Simulation summary

Compound	Symmetry	System	Theory	Remark	Calculated band gap Eg [eV]
Sn3SSe3Te2	P3m1	-	N12-SX	-	0.0
Be4Zn2Se5Te	P3m1	-0.5% biaxial strain in the (0001) plane	HSE06	-	2.9
GaAl₂PAs₂	Imm2, No. 44	applied [100]–[001] shear of +6.75%	LDA	-	0.9
Ta2Sn3Te10	P-3m1	+3% biaxial strain in the (0001) plane	r²SCAN+rVV10	-	0.0
BiPb₃O₆	R3̄, No. 148	-	PBEsol	-	0.0
AlB₅N₆	P3m1, No. 156	under 9 GPa	PBE0@PBE	-	5.2
Sn₂SiSe₃S	Cc, No. 9	-	HSE06	-	1.9
NaInTiF6	P312	-	DD-r²SCANH	-	5.0
ordered CdSe₀.₃₇₅Te₀.₆₂₅	P3m1, No. 156	-	revPBE0	-	1.8
ordered Hf₀.₂₅Zr₀.₇₅O₂	R3̄m, No. 166	-	evGW0@r²SCAN	-	5.1
NbRu2Fe	P4/mmm	-	HSE06	-	0.0
Cu2CdGeS2Te2	Fmm2	-0.75% uniaxial strain along [001]	SOGGA	-	0.0
Co₃Mn	P6₃/mmc, No. 194	-	GAM	-	0.0
HfInAlMgO₆	R3, No. 146	-	PBE0	-	6.2
ordered Cs₁.₅Rb₀.₅S	P4̄m2, No. 115	-	LDA	-	1.9
Hf2Si	I4/mcm	-3% uniaxial strain along [100]	WC	-	0.0
C₆H₄S₄	P2₁/c, No. 14	under 3 GPa	DD-RSH-CAM	-	2.5
Co₆FeHf₂	C2/m, No. 12	+1% equibiaxial strain in (010)	r2SCAN	-	0.0
GaCdSc	P6̄m2, No. 187	in the ScAgGa lattice	HSE06	-	0.0
SnAg₂MgSe₄	I4̄2m, No. 121	-1.5% equibiaxial strain in (110)	TPSSh	-	0.8
Al₂Ga₃As₄Sb	Cm, No. 8	in the Ga₃Al₂P₄Sb lattice	HSE06	-	1.5
BeHgS₂	R3m, No. 160	-	HSE06@PBE	-	1.9
Rb2SbSeCl5	I4mm	-	mBJ	-	1.1
Ni₃Sb	P6₃/mmc, No. 194	under 15 GPa	HSE06	-	0.0
Hg₄PbCdSe₂Te₄	C2, No. 5	-	r2SCAN	-	1.4
Re₇Nb₂	P3̄m1, No. 164	-	HSE06	-	0.0
HgN₆	P2₁/c, No. 14	+1.5% biaxial strain parallel to (100), zero out-of-plane strain	rev-vdW-DF2	-	2.4
C14H24Ge2	C2/m	at 1 GPa	rVV10	doubtful: the cell isn't fully relaxed	4.3
C₁₄H₁₀N₄Se₄	P1̄, No. 2	-	HISS	-	0.0
MnP-type nickel germanide	-	-	LDA (VWN)	-	0.0
VGe₂ (vanadium digermanide)	Fddd, No. 70	-	r2SCAN	-	0.0
YSc2Sn4	Immm	-	LDA	-	0.0